Q: What does scalar-relativistic PBE0 give for an isolated pair of neutral Ar and Ta atoms (lowest electronic state found, relative to the separate atoms) (remark: not checked against measurements; lacks spin-orbit coupling, which matters here)?
A: The interatomic potential at 2.8 Å is 0.228 eV, the interatomic potential at 3 Å is 0.143 eV, the interatomic potential at 3.25 Å is 0.075 eV and the interatomic potential at 3.5 Å is 0.034 eV.

Task: estimate the scalar-relativistic LDA result for an isolated neutral Ca–Ge atom pair (pair energy minus the sum of the isolated-atom energies, lowest state found) (remark: not checked against measurements).
Answer: interatomic potential at 1.1 Å 66.91 eV, interatomic potential at 1.2 Å 43.43 eV, interatomic potential at 1.3 Å 28.20 eV, interatomic potential at 1.4 Å 18.33 eV, interatomic potential at 1.5 Å 11.89 eV and interatomic potential at 1.6 Å 7.641 eV

Task: estimate the scalar-relativistic CCSD(T) result for an isolated neutral Cu–Sb atom pair (pair energy minus the sum of the isolated-atom energies, lowest state found) (remark: not checked against measurements).
Answer: interatomic potential at 0.7 Å 684.0 eV, interatomic potential at 0.8 Å 420.4 eV, interatomic potential at 0.9 Å 263.7 eV, interatomic potential at 1 Å 162.8 eV, interatomic potential at 1.1 Å 100.3 eV and interatomic potential at 1.2 Å 62.45 eV

Q: What does scalar-relativistic LDA give for an isolated neutral Mn–Pd atom pair (pair energy minus the sum of the isolated-atom energies, lowest state found) (remark: not checked against measurements)?
A: The interatomic potential at 0.25 Å is 11626.1 eV, the interatomic potential at 0.3 Å is 7470.1 eV, the interatomic potential at 0.35 Å is 5014.0 eV, the interatomic potential at 0.4 Å is 3488.7 eV, the interatomic potential at 0.45 Å is 2496.6 eV and the interatomic potential at 0.5 Å is 1836.5 eV.

Task: estimate the scalar-relativistic Hartree-Fock result for an isolated neutral Li–Au atom pair (pair energy minus the sum of the isolated-atom energies, lowest state found) (remark: not checked against measurements).
Answer: interatomic potential at 1.5 Å 3.535 eV, interatomic potential at 1.6 Å 1.933 eV and interatomic potential at 1.8 Å 0.039 eV

Task: estimate the scalar-relativistic LDA result for an isolated neutral Ga–Bi atom pair (pair energy minus the sum of the isolated-atom energies, lowest state found) (remark: not checked against measurements; lacks spin-orbit coupling, which matters here).
Answer: interatomic potential at 1.8 Å 3.464 eV, interatomic potential at 2 Å -0.170 eV, interatomic potential at 2.2 Å -1.527 eV and interatomic potential at 2.4 Å -2.204 eV

Task: estimate the scalar-relativistic r2SCAN result for an isolated neutral Al–Pd atom pair (pair energy minus the sum of the isolated-atom energies, lowest state found) (remark: not checked against measurements).
Answer: interatomic potential at 1.1 Å 58.85 eV, interatomic potential at 1.2 Å 35.44 eV, interatomic potential at 1.3 Å 20.93 eV, interatomic potential at 1.4 Å 11.82 eV, interatomic potential at 1.5 Å 6.033 eV and interatomic potential at 1.6 Å 2.323 eV

Q: What does scalar-relativistic r2SCAN give for an isolated neutral B–Ar atom pair (pair energy minus the sum of the isolated-atom energies, lowest state found) (remark: not checked against measurements)?
A: The interatomic potential at 0.3 Å is 964.8 eV, the interatomic potential at 0.35 Å is 671.6 eV, the interatomic potential at 0.4 Å is 482.4 eV, the interatomic potential at 0.45 Å is 357.8 eV, the interatomic potential at 0.5 Å is 273.9 eV and the interatomic potential at 0.6 Å is 172.8 eV.

Q: What does scalar-relativistic LDA give for an isolated neutral C–Cr atom pair (pair energy minus the sum of the isolated-atom energies, lowest state found) (remark: not checked against measurements)?
A: The interatomic potential at 0.35 Å is 864.3 eV, the interatomic potential at 0.4 Å is 620.6 eV, the interatomic potential at 0.45 Å is 456.9 eV, the interatomic potential at 0.5 Å is 338.3 eV, the interatomic potential at 0.6 Å is 182.6 eV and the interatomic potential at 0.7 Å is 98.02 eV.

Task: estimate the scalar-relativistic r2SCAN result for an isolated neutral Ni–Ga atom pair (pair energy minus the sum of the isolated-atom energies, lowest state found) (remark: not checked against measurements).
Answer: interatomic potential at 0.25 Å 9032.6 eV, interatomic potential at 0.3 Å 5880.2 eV, interatomic potential at 0.35 Å 4009.2 eV, interatomic potential at 0.4 Å 2692.2 eV, interatomic potential at 0.45 Å 1858.5 eV and interatomic potential at 0.5 Å 1324.3 eV

Q: What does scalar-relativistic MP2 give for an isolated neutral Al–Cl atom pair (pair energy minus the sum of the isolated-atom energies, lowest state found) (remark: not checked against measurements)?
A: The interatomic potential at 1.5 Å is 2.418 eV, the interatomic potential at 1.6 Å is -0.840 eV and the interatomic potential at 1.8 Å is -4.146 eV.

Task: estimate the scalar-relativistic LDA result for an isolated neutral Al–Fe atom pair (pair energy minus the sum of the isolated-atom energies, lowest state found) (remark: not checked against measurements).
Answer: interatomic potential at 1.6 Å 1.253 eV, interatomic potential at 1.8 Å -1.269 eV, interatomic potential at 2 Å -2.293 eV and interatomic potential at 2.2 Å -2.688 eV